DFT results

SrNiGe2 in R-3m, rhombohedral, (11-20) surface, slab thickness = 6.0 Å / r2SCAN+rVV10 (remark: doubtful) / DOS within ~0.2 eV of EF: 0.540 states/eV per atom
CoNi3Al3 in Imm2, (100) surface, 5.3 Å film / r2SCAN+rVV10 / DOS within ~0.2 eV of EF: 0.572 states/eV per atom / spin polarisation in the vicinity of the Fermi level: -17.97 % / largest local spin magnetic moment μ_spin: 1.962 μB
Y2HfGa2 in P4/mbm, tetragonal, (100) surface, slab thickness = 7.3 Å / PBEsol / DOS within ~0.2 eV of EF: 1.183 states/eV per atom
Zr4CoPd in P4/mcc, tetragonal, (101) surface, slab thickness = 8.2 Å / HSE06 / DOS within ~0.2 eV of EF: 0.709 states/eV per atom
Ta3WMo in C2/m, monoclinic, (001) surface, slab thickness = 11.1 Å / HSE06 / DOS within ~0.2 eV of EF: 0.655 states/eV per atom
PtNi2Ga in I-4m2, tetragonal, (100) surface, slab thickness = 3.7 Å / PBEsol / DOS within ~0.2 eV of EF: 1.259 states/eV per atom
LaPtRhGe2, film with its surfaces parallel to the (100) planes, approximately 8 Å thick, indexed in the ordered unit cell, with Ir on the outermost Pt sites / N12 / DOS within ~0.2 eV of EF: 0.610 states/eV per atom
PtAgBi2 in P-3m1, (10-10) surface, 11.5 Å film / BLYP / DOS within ~0.2 eV of EF: 0.438 states/eV per atom